Calculated properties

Calculations on the neutral point defect Sc_Y in rhombohedral AlSc2YN4 [R-3m] (32-atom supercell, referenced to the pure elements) with DFT-LDA (remark: doubtful: it includes the strain energy of another functional's geometry) yield an energy of formation of -0.5 eV.
With HISS, we obtain for the (110) surface of Ba2HgAsBi [Cmc21] (9.2 Å film) an ionisation energy of 2.9 eV.
Calculations on the neutral point defect Si_i in tetragonal LaMg2Si2 [P4/mmm] (40-atom supercell, referenced to the pure elements) with r2SCAN meta-GGA yield an energy of formation of 2.5 eV.
With r2SCAN meta-GGA, we obtain for the point defect Re_W in hexagonal Rh3W [P6_3/mmc] (doped with 25% rhenium) a density of states within about 0.4 eV of the Fermi energy of 0.751 states/eV per atom.